{"formula": "ordered Cs0.75Na0.25Ge", "sg": "Cmcm, no. 63", "xc": "r2SCAN shifted to the HSE06 gap", "a-axis refractive index at 589 nm": 4.28, "refractive index along the b axis at 589 nm": 3.53, "RI at 589 nm (along c)": 3.63}
{"formula": "IrBiP", "sg": "P21/c", "xc": "r2SCAN shifted to the HSE06 gap+SOC", "refractive index along the b axis at 589 nm": 4.38, "principal refractive index at 589 nm (51° from a)": 4.60, "refractive index n for 589 nm light polarised at 28° to the c axis": 5.08}
{"formula": "NaZn2(SeO3)2(OH)", "sg": "Pnma, no. 62", "xc": "r2SCAN shifted to the HSE06 gap", "a-axis refractive index at 589 nm": 1.80, "refractive index along the b axis at 589 nm": 1.84, "RI at 589 nm (along c)": 1.78}
{"formula": "(C6H10N2)Cl2", "sg": "P-1, no. 2", "xc": "r2SCAN+rVV10 shifted to the HSE06 gap", "principal refractive index at 589 nm (37° from a)": 1.62, "refractive index n for 589 nm light polarised at 31° to the c axis": 1.87, "RI at 589 nm (vibration direction 47° from b)": 1.91}
{"formula": "Cu2InAlSeS3", "sg": "P1, no. 1", "xc": "r2SCAN shifted to the HSE06 gap", "index of refraction at 589 nm almost perpendicular to the ab-plane": 2.83, "principal refractive index at 589 nm (14° from a)": 2.86, "RI at 589 nm (vibration direction 17° from b)": 2.88}
{"formula": "ordered Hg0.75Cd0.25S", "sg": "Pmn2_1, no. 31", "xc": "r2SCAN+rVV10 shifted to the HSE06 gap", "a-axis refractive index at 589 nm": 2.68, "refractive index along the b axis at 589 nm": 2.68, "RI at 589 nm (along c)": 2.71}
{"formula": "RaSrBiI", "sg": "R3m, no. 160", "xc": "r2SCAN+rVV10 shifted to the HSE06 gap", "real part of the refractive index at 589 nm with the electric field perpendicular to c": 2.99, "RI at 589 nm (along c)": 3.04}
{"formula": "CH8AsN3O4", "sg": "P2_1/c, no. 14", "xc": "r2SCAN+rVV10 shifted to the HSE06 gap", "refractive index along the b axis at 589 nm": 1.57, "principal refractive index at 589 nm (9° from a)": 1.64, "index of refraction at 589 nm almost perpendicular to the ab-plane": 1.66}
{"formula": "C7H7IN2O3", "sg": "P-1", "xc": "r2SCAN+rVV10 shifted to the HSE06 gap", "principal refractive index at 589 nm (35° from a)": 1.59, "RI at 589 nm (vibration direction 39° from b)": 2.06, "refractive index n for 589 nm light polarised at 56° to the c axis": 3.09}
{"formula": "C9H7Br2NO2", "sg": "Cc, no. 9", "xc": "r2SCAN+rVV10 shifted to the HSE06 gap", "refractive index along the b axis at 589 nm": 1.68, "principal refractive index at 589 nm (41° from a)": 1.87, "refractive index n for 589 nm light polarised at 38° to the c axis": 1.98}
{"formula": "EuNiAtO6", "sg": "P312, no. 149", "xc": "r2SCAN+U shifted to the HSE06 gap", "real part of the refractive index at 589 nm with the electric field perpendicular to c": 3.76, "RI at 589 nm (along c)": 3.91}
{"formula": "CuSnIrS4", "sg": "Imma, no. 74", "xc": "r2SCAN shifted to the HSE06 gap", "a-axis refractive index at 589 nm": 3.59, "refractive index along the b axis at 589 nm": 3.72, "RI at 589 nm (along c)": 3.60}
{"formula": "Cs3NpO4(OH)2·3H2O", "sg": "C2/c", "xc": "r2SCAN shifted to the HSE06 gap+SOC", "principal refractive index at 589 nm (6° from a)": 1.62, "refractive index along the b axis at 589 nm": 1.71, "index of refraction at 589 nm almost perpendicular to the ab-plane": 1.76}
{"formula": "K2TbScTe4", "sg": "P2/m", "xc": "r2SCAN+rVV10 shifted to the HSE06 gap", "refractive index at 589 nm normal to the ab plane": 2.68, "refractive index along the b axis at 589 nm": 3.17, "a-axis refractive index at 589 nm": 3.20}
{"formula": "strontium pyroborate (Sr2B2O5)", "sg": "Immm, no. 71", "xc": "r2SCAN shifted to the HSE06 gap", "a-axis refractive index at 589 nm": 1.54, "refractive index along the b axis at 589 nm": 1.61, "RI at 589 nm (along c)": 1.61}
{"formula": "TiGe2F8", "sg": "C2/m", "xc": "r2SCAN+U+rVV10 shifted to the HSE06 gap", "index of refraction at 589 nm almost perpendicular to the ab-plane": 1.72, "principal refractive index at 589 nm (6° from a)": 1.79, "refractive index along the b axis at 589 nm": 1.81}
{"formula": "phe-beryllium phosphorus nitride", "xc": "r2SCAN shifted to the HSE06 gap", "real part of the refractive index at 589 nm with the electric field perpendicular to c": 2.03, "RI at 589 nm (along c)": 2.05}
{"formula": "PbCd3(CO3)4", "sg": "R32, no. 155", "xc": "r2SCAN shifted to the HSE06 gap", "real part of the refractive index at 589 nm with the electric field perpendicular to c": 1.88, "RI at 589 nm (along c)": 1.68}
{"formula": "Rb2Np2O7", "sg": "Imma, no. 74", "xc": "r2SCAN shifted to the HSE06 gap", "a-axis refractive index at 589 nm": 2.03, "refractive index along the b axis at 589 nm": 2.07, "RI at 589 nm (along c)": 2.04}
{"formula": "Bi2Fe2Al2O9", "sg": "Pbam, no. 55", "xc": "r2SCAN+U shifted to the HSE06 gap", "a-axis refractive index at 589 nm": 2.18, "refractive index along the b axis at 589 nm": 2.18, "RI at 589 nm (along c)": 2.08}
{"formula": "Na3La2AcSe6", "sg": "C2/m, no. 12", "xc": "r2SCAN+rVV10 shifted to the HSE06 gap", "refractive index at 589 nm normal to the ab plane": 2.38, "refractive index along the b axis at 589 nm": 2.52, "a-axis refractive index at 589 nm": 2.52}
{"formula": "Rb2UI4Br2", "sg": "C2/m, no. 12", "xc": "r2SCAN+U shifted to the HSE06 gap", "refractive index n for 589 nm light polarised at 46° to the c axis": 1.92, "principal refractive index at 589 nm (38° from a)": 1.98, "refractive index along the b axis at 589 nm": 2.01}
{"formula": "Ba2CaCu2CdO6", "sg": "P4/mmm", "xc": "r2SCAN shifted to the HSE06 gap", "real part of the refractive index at 589 nm with the electric field perpendicular to c": 3.54, "RI at 589 nm (along c)": 2.37}
{"formula": "Na2YMoF8", "sg": "P2/m, no. 10", "xc": "r2SCAN+U shifted to the HSE06 gap", "refractive index n for 589 nm light polarised at 30° to the c axis": 1.52, "refractive index along the b axis at 589 nm": 1.56, "principal refractive index at 589 nm (33° from a)": 1.58}